When a pair of neutral Pd and Hg atoms in vacuum (lowest electronic state located, positive if the negative end points away from Hg) is calculated with scalar-relativistic r²SCAN, the μ at 1.5 Å separation is 0.42 D, the μ at 1.6 Å separation is -0.01 D, the μ at 1.8 Å separation is -0.34 D, the μ at 2 Å separation is -0.35 D, the μ at 2.2 Å separation is -0.32 D and the μ at 2.4 Å separation is -0.28 D.

When gaseous MoH(OSiH2OSiH2OH)(CO)5 is calculated with ωB97X-D3(BJ), the molecular dipole moment is 2.04 D.

We ran ωB97M-V without VV10//ωB97X-D3(BJ) on gaseous BCl2(NH3) (name: amminedichloroboron) and found that its molecular dipole moment is 5.95 D.

When gaseous MoO2Cl(OiPr) (name: chloro(isopropoxo)dioxomolybdenum) is calculated with ωB97M-V without VV10//ωB97X-D3(BJ), the molecular dipole moment is 4.03 D.

When gaseous ZrF4(C2H4) (name: (ethylene)tetrafluorozirconium) is calculated with ωB97M-V without VV10//ωB97X-D3(BJ), the molecular dipole moment is 3.04 D.

When gaseous Si2Cl6 is calculated with ωB97X-D3(BJ), the molecular dipole moment is 0.00 D.

We ran PBE0-D3(BJ) on gaseous SiCl4(py) (py: pyridine) and found that its dipole moment μ is 3.28 D, its HOMO energy level is -7.62 eV, its calculated HOMO/LUMO gap, ΔEH-L is 6.59 eV, its ZPVE is 255.2 kJ/mol, its absolute entropy at 298 K (standard state) is 495 J/(mol K) and its harmonic wavenumber of the most intense infrared absorption is 622 1/cm.

We ran ωB97M-V without VV10//ωB97X-D3(BJ) on gaseous POI (name: iodooxophosphorus) and found that its molecular dipole moment is 1.84 D.

We ran PBE0-D3(BJ) on gaseous Ti(NMe2)3(dmae) (dmae: 2-dimethylaminoethoxo) and found that its dipole moment μ is 2.80 D, its HOMO energy level is -5.32 eV, its calculated HOMO/LUMO gap, ΔEH-L is 4.80 eV, its ZPVE is 1024.6 kJ/mol, its absolute entropy at 298 K (standard state) is 648 J/(mol K) and its harmonic wavenumber of the most intense infrared absorption is 2957 1/cm.

We ran ωB97M-V without VV10//ωB97X-D3(BJ) on gaseous RuH2 (name: ruthenium dihydride) and found that its molecular dipole moment is 3.13 D.

When gaseous InCl2(NMe2) is calculated with PBE0-D3(BJ), the dipole moment μ is 2.83 D, the HOMO energy level is -6.68 eV, the calculated HOMO/LUMO gap, ΔEH-L is 4.63 eV, the ZPVE is 219.4 kJ/mol, the absolute entropy at 298 K (standard state) is 408 J/(mol K) and the harmonic wavenumber of the most intense infrared absorption is 2982 1/cm.

When gaseous TaF4(OiPr) is calculated with PBE0-D3(BJ), the dipole moment μ is 4.93 D, the HOMO energy level is -9.78 eV, the calculated HOMO/LUMO gap, ΔEH-L is 8.33 eV, the ZPVE is 281.2 kJ/mol, the absolute entropy at 298 K (standard state) is 475 J/(mol K) and the harmonic wavenumber of the most intense infrared absorption is 1169 1/cm.

We ran PBE0-D3(BJ) on gaseous Ti(NHtBu)4 and found that its dipole moment μ is 0.01 D, its HOMO energy level is -6.06 eV, its calculated HOMO/LUMO gap, ΔEH-L is 5.20 eV, its ZPVE is 1445.2 kJ/mol, its absolute entropy at 298 K (standard state) is 767 J/(mol K) and its harmonic wavenumber of the most intense infrared absorption is 1250 1/cm.

When an isolated pair of neutral Pt and Pb atoms (lowest electronic state found, positive if the Pb end is positive) is calculated with scalar-relativistic r²SCAN, the μ at 1 Å separation is 1.21 D, the μ at 1.1 Å separation is 0.82 D, the μ at 1.2 Å separation is 1.04 D, the μ at 1.3 Å separation is 1.06 D, the μ at 1.4 Å separation is 1.18 D and the μ at 1.5 Å separation is 1.18 D.

We ran scalar-relativistic r²SCAN on a pair of neutral As and Y atoms in vacuum (lowest electronic state located, positive if the negative end points away from Y) and found that its μ at 0.7 Å separation is 3.36 D, its μ at 0.8 Å separation is 3.58 D, its μ at 0.9 Å separation is 3.64 D, its μ at 1 Å separation is 3.58 D, its μ at 1.1 Å separation is 3.46 D and its μ at 1.2 Å separation is 1.12 D.

We ran ωB97M-V without VV10//ωB97X-D3(BJ) on gaseous Zn(CF3)2 (name: bis(trifluoromethyl)zinc) and found that its molecular dipole moment is 0.01 D.

We ran PBE0-D3(BJ) on gaseous Ni(Me-amd)2 (Me-amd: N,N'-dimethylacetamidinate) and found that its permanent dipole moment is 0.01 D, its HOMO energy level is -4.96 eV, its calculated energy gap between the HOMO and LUMO is 4.73 eV, its zero-point vibrational energy is 689.1 kJ/mol and its standard molar entropy S°_m(298 K) is 563 J/(mol K).

When gaseous [ZrF4]2 is calculated with PBE0-D3(BJ), the dipole moment μ is 0.01 D, the HOMO energy level is -12.19 eV, the calculated HOMO/LUMO gap, ΔEH-L is 10.36 eV, the ZPVE is 46.1 kJ/mol, the absolute entropy at 298 K (standard state) is 497 J/(mol K) and the harmonic wavenumber of the most intense infrared absorption is 680 1/cm.

When a pair of neutral C and Cr atoms in vacuum (lowest electronic state located, positive if the negative end points away from Cr) is calculated with scalar-relativistic r²SCAN, the μ at 0.1 Å separation is 3.59 D, the μ at 0.125 Å separation is 3.58 D, the μ at 0.15 Å separation is 3.46 D, the μ at 0.2 Å separation is 3.11 D, the μ at 0.25 Å separation is 2.68 D and the μ at 0.3 Å separation is 2.10 D.

When gaseous TiCp(NMe2)3 (name: (cyclopentadienyl)tris(dimethylamido)titanium) is calculated with ωB97M-V without VV10//ωB97X-D3(BJ), the molecular dipole moment is 0.23 D.

When gaseous IrBr is calculated with PBE0-D3(BJ) (remark: spin-orbit coupling is treated only roughly), the dipole moment μ is 2.64 D, the HOMO energy level is -6.71 eV, the calculated HOMO/LUMO gap, ΔEH-L is 3.23 eV, the ZPVE is 1.7 kJ/mol, the absolute entropy at 298 K (standard state) is 267 J/(mol K) and the harmonic wavenumber of the most intense infrared absorption is 278 1/cm.

When gaseous Lu(OtBu)3 is calculated with PBE0-D3(BJ), the dipole moment μ is 0.17 D, the HOMO energy level is -7.01 eV, the calculated HOMO/LUMO gap, ΔEH-L is 5.50 eV, the ZPVE is 983.5 kJ/mol, the absolute entropy at 298 K (standard state) is 704 J/(mol K) and the harmonic wavenumber of the most intense infrared absorption is 1240 1/cm.

When gaseous B(OMe)3 (name: trimethoxyborane) is calculated with ωB97M-V without VV10//ωB97X-D3(BJ), the molecular dipole moment is 0.00 D.

When a pair of neutral Ca and Zr atoms in vacuum (lowest electronic state located, positive if the negative end points away from Zr) is calculated with scalar-relativistic r²SCAN, the μ at 1.2 Å separation is 0.37 D, the μ at 1.3 Å separation is 0.13 D, the μ at 1.4 Å separation is -0.25 D, the μ at 1.5 Å separation is -0.63 D, the μ at 1.6 Å separation is -0.95 D and the μ at 1.8 Å separation is -1.30 D.